## Sc<sub>4</sub>Rh<sub>5</sub>Cu (P4/mmm)
DFT-r2SCAN results
scandium 3d occupation number per atom: 1.8
Sc 3d-band center vs. E<sub>F</sub> (occupied states): -2.45 eV
rhodium 4d occupation number per atom: 8.4
Rh 4d-band center vs. E<sub>F</sub> (occupied states): -2.54 eV
copper 3d occupation number per atom: 9.7
Cu 3d-band center vs. E<sub>F</sub> (occupied states): -2.21 eV

## AcOsAl<sub>4</sub>Si<sub>2</sub> (P4/mmm)
DFT-r2SCAN results
absorption cross section per unit volume of a small sphere in water from 400 to 700 nm: 12 μm²/μm³
absorption cross section per unit volume of a small sphere in water from 700 to 1350 nm: 5.6 μm²/μm³

## K3AgPu2O9 (P-3m1)
r2SCAN+U results
potassium 3p occupation number per atom: 6.0
potassium 3p band centre (filled states only, valence band top at zero): -12.24 eV
silver 4d occupation number per atom: 9.6
silver 4d band centre (filled states only, valence band top at zero): -2.08 eV
plutonium 6d occupation number per atom: 1.6
plutonium 6d band centre (filled states only, valence band top at zero): -3.85 eV

## HfZn4 (Imma)
DFT-r2SCAN results
Hf 5d PDOS at E<sub>F</sub> (states/eV/Hf atom): 1.26
Zn 3d PDOS at E<sub>F</sub> (states/eV/Zn atom): 0.016

## K<sub>2</sub>NaTlO<sub>3</sub> (P2<sub>1</sub>/c)
DFT-r2SCAN results
ratio of bulk to shear moduli (K/G): 2.15
longitudinal wave velocity: 3.75 km/s
S-wave velocity V<sub>S</sub>: 2.01 km/s
v<sub>m</sub>: 2.24 km/s
Debye temperature: 251 K
lower limit of lattice thermal conductivity: 0.61 W/(m K)

## UIr<sub>2</sub>Ge<sub>2</sub> (P4/nmm)
DFT-r2SCAN results
electronic DOS at the Fermi energy: 0.65 per eV per atom

## NaAg<sub>2</sub>SnCl<sub>8</sub> (P2/m)
r2SCAN+rVV10 results
energy separation to the next valence band of the same spin: 0.06 eV

## C<sub>10</sub>H<sub>12</sub>Br<sub>10</sub>S<sub>8</sub> (P-1)
r2SCAN+rVV10 results
elastic constant C<sub>24</sub>: 0.1 GPa
elastic constant C<sub>25</sub>: 0.4 GPa
elastic constant C<sub>26</sub>: 1.6 GPa
elastic constant C<sub>34</sub>: -1.4 GPa
elastic constant C<sub>35</sub>: -1.4 GPa
elastic constant C<sub>36</sub>: -0.8 GPa

## MgPd<sub>2</sub> (C2/m)
DFT-r2SCAN results
elastic constant C<sub>11</sub>: 188 GPa
elastic constant C<sub>12</sub>: 116 GPa
elastic constant C<sub>13</sub>: 77.9 GPa
elastic constant C<sub>22</sub>: 176 GPa
elastic constant C<sub>23</sub>: 94.7 GPa
elastic constant C<sub>33</sub>: 217 GPa

## Ti<sub>2</sub>Pd<sub>3</sub>Pt<sub>3</sub> (P6<sub>3</sub>/mmc)
DFT-r2SCAN results
average volume of titanium atoms by Bader partitioning: 9.2 Å^3
average volume of palladium atoms by Bader partitioning: 15.7 Å^3
average volume of platinum atoms by Bader partitioning: 17.9 Å^3

## Nb2(PO4)3 (C2/c)
DFT-HSE06 results
calculated VBM–CBM gap: 0.00 eV

## B2 VMn
DFT-r2SCAN results
interband part of Im ε(ω) at a photon energy of 0.5 eV: 29
interband part of Im ε(ω) at a photon energy of 0.75 eV: 27
interband part of Im ε(ω) at a photon energy of 1 eV: 19
interband part of Im ε(ω) at a photon energy of 1.25 eV: 25
interband part of Im ε(ω) at a photon energy of 1.5 eV: 23
interband part of Im ε(ω) at a photon energy of 2 eV: 17